Calculated properties

r2SCAN+rVV10 predicts that La3SiN (P4/mbm, no. 127) has an imaginary dielectric function ε2 (interband only) at 3 eV of 12 and an imaginary dielectric function ε2 (interband only) at 5 eV of 6.8.

r2SCAN meta-GGA gives Li3Si9B36C (R3m, no. 160) an imaginary dielectric function ε2 (interband only) at 3 eV of 0.46 and an imaginary dielectric function ε2 (interband only) at 5 eV of 11.

r2SCAN meta-GGA predicts that BiRu2La5 (I4/mcm, no. 140) has an imaginary dielectric function ε2 (interband only) at 0.5 eV of 77, an imaginary dielectric function ε2 (interband only) at 0.75 eV of 42, an imaginary dielectric function ε2 (interband only) at 1 eV of 22, an imaginary dielectric function ε2 (interband only) at 1.25 eV of 17, an imaginary dielectric function ε2 (interband only) at 1.5 eV of 16 and an imaginary dielectric function ε2 (interband only) at 2 eV of 18.

r2SCAN meta-GGA predicts that ZrCu4 (I4/m) has an imaginary dielectric function ε2 (interband only) at 3 eV of 13 and an imaginary dielectric function ε2 (interband only) at 5 eV of 11.